Calculated properties

gaseous [Al(NHtBu)3]2 was studied in PBE0-D3(BJ), where its dipole moment equals 0.00 D, its HOMO energy equals -5.80 eV, its theoretical HOMO-LUMO gap equals 5.45 eV, its zero-point energy equals 2192.1 kJ/mol, its standard entropy at 298 K equals 1003 J/(mol K) and its harmonic wavenumber of the strongest infrared band equals 1267 cm-1. the surface reaction MoOCl₃_ads → MoCl₃_ads + O_ads on tetragonal MoSi₂(110) terminated by both Mo and Si atoms was studied in RPBE//rev-vdW-DF2 (remark: no saddle, as the path falls straight to the products), where its energy of the proposed path's top above the adsorbed reactant equals 0.70 eV and its energy of the proposed path's top relative to the gas-phase reactant equals -2.03 eV.